DFT results

Crystal & Space group & Case & Theory & Remark & top zone-centre optical mode [cm-1] & experiment \\
\hline
Ga$_4$Al$_3$N$_3$Sb$_4$ & R3m & - & DFT-PBEsol & without LO-TO splitting & 694 & - \\
InB$_3$Sb$_2$As$_2$ & Amm2 & -4.5% equibiaxial strain in (001), other strain components zero & DFT-PBEsol & without LO-TO splitting & 631 & - \\
tetragonal Al$_{3}$Cu$_{3}$NbTa & P4mm & - & DFT-PBEsol & without LO-TO splitting & 348 & - \\
MgInAlO$_4$ & R3m & - & DFT-PBEsol & without LO-TO splitting & 707 & - \\
Sb$_3$GaS$_4$Te$_2$ & Cm & - & DFT-r2SCAN & without LO-TO splitting & 359 & - \\
NaNiTiS4 & Cm & at 2.5 GPa & DFT-PBEsol & without LO-TO splitting & 436 & - \\
NbMnFe & Imma & - & DFT-r2SCAN & without LO-TO splitting & 291 & - \\
PtNiCuAl$_3$ & P3m1 & - & DFT-PBEsol & without LO-TO splitting & 333 & - \\
InGeSb & P213 & - & DFT-PBEsol & without LO-TO splitting & 171 & - \\
SrAl$_2$O$_4$ & P2$_1$/m & - & SevenNet-0 (machine-learned potential) & without LO-TO splitting & 654 & - \\
YVIr$_2$Al & I-4m2 & - & MACE-MPA-0 (machine-learned potential) & without LO-TO splitting & 280 & - \\
Ba$_3$TiS$_4$O & R3m & - & DFT-r2SCAN & without LO-TO splitting & 777 & - \\
ZrNiCuAl & F-43m & - & MACE-MPA-0 (machine-learned potential) & without LO-TO splitting & 262 & - \\
BeMg3SeTeS2 & Cm & +1.6% uniaxial strain along [010] & DFT-PBEsol & without LO-TO splitting & 497 & - \\
Rh$_2$PtNiAl$_4$ & R-3m & shear strain of +3% between the [1-100] and [0001] directions & DFT-PBEsol & without LO-TO splitting & 342 & - \\
CaWO4 & I41/a & - & DFT-PBEsol & without LO-TO splitting & 906 & highest zone-centre phonon = 912 cm⁻¹ (scheelite, single crystal, Raman, Ag mode) \\